Within RPBE, CdTe (cadmium telluride) (F4̄3m) (compression ∥ [110], all other σ_ij = 0) (remark: past the first instability in r2SCAN) is found to have a true compressive stress (at 23% compressive strain) of 10.4 GPa and a true compressive stress (at 24% compressive strain) of 9.49 GPa.

Within RPBE, Ru (Fm-3m) (in compression along [110], other stresses relaxed) (remark: the structure may change to another form before the highest stress; past the first instability in r2SCAN) is found to have a true compressive stress (at 26% compressive strain) of 232.5 GPa, a true compressive stress (at 28% compressive strain) of 274.7 GPa and a true compressive stress (at 30% compressive strain) of 335.1 GPa.